Al3B2N4P (Imm2) was studied in PET-OMat-S (machine-learned potential), where its average volume per atom equals 10 Å^3/atom. Within PBEsol+DMFT, Al_Zn (3-fold site) in Ca3 Rh1 Zn3 (P-1) (1-in-12 replacement) is found to have a largest paramagnetic-state d-shell local moment at long times of 0.031 μ_B and a maximum instantaneous local moment of a d shell of 0.943 μ_B.